First-principles data

Q: What does DFT-HSE06 give for an Ir atom occupying a Hf lattice site in monoclinic hafnium dioxide (charge +2, spin 3/2, about C1 symmetry, nucleus: Ir with 6 O at 1.86 to 2.01 Å, part of the defect and with the most spin) (remark: transition-metal guests' couplings missed their lab check; the ground state is unsure; the orbital term is left out, and may be large; the isotropic part lacks core polarization; in a test radical the isotropic part was over 25% off the all-electron value)?
A: The anisotropic ¹⁹³Ir hyperfine constant b (A∥ = a + 2b) is 1.54 MHz.

Task: estimate the PBEsol on HSE06 geometries result for an Ir atom occupying a Zr lattice site in baddeleyite (zirconium oxide) (charge +3, spin 2, about C1 symmetry, nucleus: Ir with 6 O at 1.86 to 2.00 Å, part of the defect and with the most spin) (remark: transition-metal guests' couplings missed their lab check; not a gapped ground state in this method; the orbital term is left out, and may be large; the isotropic part lacks core polarization).
Answer: anisotropic ¹⁹³Ir hyperfine constant b (A∥ = a + 2b) 0.62 MHz